DFT results

DD-r2SCAN run on alpha-aluminum oxide, Ca-for-Al substitution neighboring a Zn-for-Al substitution, global-minimum configuration found for each charge state (remark: the supercell may bias an open shell's anisotropy; not checked against measurements) finished: linear strain dependence of the formation energy under in-plane biaxial tension on (001), defect charge -1, Fermi level pinned at the valence band edge = -616 meV/%, rate of change of the formation energy with uniaxial-stress tensile strain along [100], q = -1, Fermi energy at the valence band edge, lowest value over orientations = -273 meV/%, upper limit over orientations of the formation energy vs. tensile strain slope, uniaxial stress along [100], charge -1, Fermi energy at the valence band edge = -179 meV/%
HSE06 run on monoclinic hafnia, S-for-O substitution neighboring a W-for-Hf substitution, global-minimum configuration found for each charge state (remark: the supercell may bias an open shell's anisotropy; not checked against measurements) finished: linear strain dependence of the formation energy under in-plane biaxial tension on (001), defect charge +1, Fermi level pinned at the valence band edge = -94 meV/%, slope of defect formation energy vs. tensile strain, uniaxial stress along [100], charge +1, Fermi level at the valence band edge = 10 meV/%